First-principles data

| Formula | System | Functional | Remark | C_Q(⁶⁷Zn) [MHz] |
|---|---|---|---|---|
| amorphous In-Zn oxide (In:Zn = 1:3) | Zn atom (bonded to 4 O; 2.50 Å from the defect) at interstitial H (charge +1; as a hydroxyl; nearest metals Zn at 2.2 Å, Zn at 2.5 Å, In at 2.7 Å, In at 2.8 Å and Zn at 2.8 Å) | LAK on r2SCAN geometries | such values missed their lab check; a learned potential made the glass | 19.8 |
| amorphous indium gallium zinc oxide with an atomic ratio of In:Ga:Zn = 2:1:3 | Zn atom (bonded to 5 O at 1.94 to 2.50 Å), defect-free, quenched sample 4 | r2SCAN with semicore states | such values missed their lab check; a learned potential made the glass; the sign means little, as η is near 1 | -19.3 |
| a-In-Zn-O (cation ratio In:Zn = 1:2) | Zn atom (bonded to 4 O at 1.98 to 2.02 Å), defect-free, quenched sample 3 | LAK on r2SCAN geometries | such values missed their lab check; a learned potential made the glass | 43.4 |
| amorphous indium gallium zinc oxide with an atomic ratio of In:Ga:Zn = 2:1:2 | Zn atom (bonded to 4 O; 3.19 Å from the defect) at an O vacancy (charge +2; the missing O was bonded to 1 In, 1 Ga and 2 Zn; nearest metals Ga at 2.1 Å, Zn at 2.4 Å, In at 2.6 Å, Zn at 2.8 Å and In at 3.1 Å) | LAK on r2SCAN geometries | such values missed their lab check; a learned potential made the glass; includes a lasting rearrangement of the glass; the sign means little, as η is near 1 | -21.2 |